DFT results

| Compound | Symmetry | Case | Theory | Remark | Result |
|---|---|---|---|---|---|
| scandium hafnium zirconium nitride (ScHfZr2N) | P4/mmm | - | PET-MAD-S 1.6 (machine-learned potential) | - | softest optical mode frequency at q = 0 (negative if unstable) 135.9 1/cm |
| ordered Ga0.5Al0.5As0.25Sb0.75 | R3m | - | LDA | doubtful: it includes the strain energy of another functional's geometry | ΔEf -0.15 eV/atom |
| ordered Sn0.2Ge0.2Si0.6 | R3m | - | r²SCAN+rVV10 | doubtful: the gap is so narrow that the bands may be crossed or inverted | computed energy band gap 0.05 eV |
| intermetallic LaLuScMg3 | I4/mmm | - | HSE06 | - | DOS near EF (about ±0.4 eV) 0.850 states/eV per atom |
| TaNb2Ru | F-43m | - | r2SCAN | - | ΔEf -0.26 eV/atom |
| intermetallic HfPd | Cmcm | - | AM05 | - | DOS near EF (about ±0.2 eV) 0.675 states/eV per atom; mean carrier speed at the Fermi energy 3.064 10⁵ m/s |
| ordered In0.5Ga0.25Al0.25As | I-4 | on the lattice of In2GaAlP4 | r2SCAN | - | mean nearest-neighbor separation 2.418 Å; mean As-site bond distance (CN = 4) 2.462 Å |
| intermetallic Ba2Bi3 | Immm | +2% biaxial strain in the (001) plane, other dimensions held | r2SCAN | - | softest optical mode frequency at q = 0 (negative if unstable) 42.64 1/cm |
| rubidium scandium sulfide (RbScS2) | R-3m | - | PBEsol | without LO-TO splitting | maximum zone-center phonon frequency (no LO-TO splitting) 326 1/cm |
| Rb2RuClBr5 | I4mm | - | vdW-DF2 | - | ΔEf -1.59 eV/atom |
| rock salt aluminium arsenide | - | - | HSE03 | - | DOS near EF (about ±0.4 eV) 0.320 states/eV per atom |
| LaSnSbO6 | P312 | - | BLYP | doubtful: it includes the strain energy of another functional's geometry | ΔEf -2.06 eV/atom |
| InTiGa2 | P4/mmm | - | r2SCAN | - | DOS near EF (about ±0.2 eV) 0.576 states/eV per atom; mean carrier speed at the Fermi energy 5.501 10⁵ m/s |
| silver aluminium oxide (AgAlO2) | Pna21 | - | HSE06 | - | computed Eg (direct) 2.642 eV |
| barium zinc arsenide (Ba3Zn2As4) | C2/m | on the lattice of Ba3Zn2P4 | PBEsol | - | DOS near EF (about ±0.2 eV) 0.102 states/eV per atom |
| tungsten vanadium carbide (W3VC4) | Amm2 | - | PBEsol | - | softest optical mode frequency at q = 0 (negative if unstable) 171.2 1/cm; total EPC strength λ 0.411; mean free path le of conduction electrons at 300 K 6.497 nm |
| cobalt gallium selenide (CoGa2Se4) | I-42m | - | PBEsol | - | volume 22.8 Å^3/atom |
| lead hafnium oxide (PbHfO3) | Ima2 | - | PBEsol | - | direction-averaged optical dielectric constant 5.718; directionally averaged long-wavelength refractive index 2.391 |
| RuIrGeSi | P4mm | - | PBEsol | - | volume 13.4 Å^3/atom |
| Au4SnSiBi4 | Pm | +0.75% biaxial strain in the (001) plane | PET-MAD-S 1.6 (machine-learned potential) | - | volume 25.8 Å^3/atom |
| barium lutetium iron oxide (Ba2LuFeO6) | Fm-3m | - | r2SCAN | not the ground state; doubtful | mh* (harmonic average over directions) 1.955 mₑ |
| SnB2O3Cl2 | P31m | - | r²SCAN+rVV10 | - | computed Eg (direct) 3.791 eV |
| CaIrGaSi | R3m | - | PET-OMAD-S (machine-learned potential) | - | modulus of rigidity (Hill average) 26.88 GPa; Young's modulus (Voigt–Reuss–Hill average) 73.02 GPa; C11 161.3 GPa; C12 114.5 GPa; C13 58.70 GPa; C33 79.79 GPa |
| magnesium indium hafnium oxide (MgIn2HfO6) | R3 | -3% uniaxial strain along [11-20] | HSE06 | - | computed energy band gap 4.25 eV |